[r2SCAN] InHf5 (space group P4/mmm), Ti on the Hf site (Ti_Hf) (site 3 of 3), on 1 of 20 sublattice sites: density of states within about 0.4 eV of the Fermi level = 0.997 states/eV per atom
[PBEsol] MgYPd2 (space group P4/mmm), (110) surface, 4.8 Å film: calculated band gap = 0.00 eV
[SCAN+rVV10] (1 1 0)-oriented AuPd2Ca3 surface (space group P4/mmm), film thickness 9.9 Å (remark: doubtful: it includes the strain energy of another functional's geometry): surface energy = 0.86 J/m²
[PBEsol] AuCu3Ba2P8 (space group C2) (remark: doubtful: the gap is so narrow that the bands may be crossed or inverted): calculated band gap = 0.13 eV
[EV93] UB2O6 (space group C2/c): calculated band gap = 2.43 eV
[HSE06] AlCrMgO4 spinel (space group Imma): largest spin moment on one atom = 2.491 μB
[PBEsol] (11-20)-oriented Cs3Cl2Br surface (space group P-3m1), film thickness 12.4 Å: ionization potential = 5.33 eV
[r2SCAN] Al4Cu3Pt2 (space group P2/m), Pd on the Cu site (Pd_Cu) (next to 5 Al, 2 Cu and 3 Pt), on 1 of 12 sublattice sites: substitution energy = -1.13 eV
[PBEsol] Al2CrZr3C2 (space group P3m1), Fe on the Cr site (Fe_Cr), on 1 of 4 sublattice sites: density of states within about 0.4 eV of the Fermi level = 0.509 states/eV per atom, spin polarisation near the Fermi level = -1.07 %, net spin moment of the cell = 4.153 μB, largest spin moment on one atom = 1.195 μB
[PBEsol] AlLiCs2H6 (space group Fm-3m): volume = 14.3 Å³ per atom
[LDA] Cr2V (space group I4/mmm): density of states within about 0.2 eV of the Fermi level = 0.494 states/eV per atom, mean Fermi velocity = 5.586 10⁵ m/s
[PBEsol+D3] Ga4Al4Te3Se5 (space group P3m1), Sb substituting for Te (site 1 of 3), 1 in 9 (remark: doubtful: it includes the strain energy of another functional's geometry): substitution energy = 1.18 eV